{"compound": "NiCuAl2", "space_group": "Imm2", "method": "optB88-vdW", "calculated band gap [eV]": 0.00}
{"compound": "HfS2Se4Ti2", "space_group": "P3m1", "system": "constrained to the HfZr2S2Se4 lattice", "method": "rev-vdW-DF2", "remark": "doubtful: a control may not isolate what it is meant to, or may not be quite as described", "shear modulus (Hill average) [GPa]": 17.65, "Young's modulus (Hill average) [GPa]": 40.70, "elastic constant C11 [GPa]": 85.68, "elastic constant C12 [GPa]": 14.13, "elastic constant C13 [GPa]": 2.46, "elastic constant C44 [GPa]": 8.70}
{"compound": "AlCuNi", "space_group": "P3m1", "method": "DFT (r2SCAN)", "lowest optical phonon at the zone centre (negative if imaginary) [cm⁻¹]": 72.91}
{"compound": "TaMoCo4Al2", "space_group": "P4/mmm", "system": "+1.5% biaxial strain in the (001) plane", "method": "MGGAC", "net magnetic moment [μB per atom]": 0.62}